First-principles data

Within DFT-r2SCAN, MnVSe2 in Pnnm is found to have a volume of 19.2 Å³/atom. Within r2SCAN+rVV10, TlRhSn2S6 in Cmcm is found to have a volume of 25.7 Å³/atom.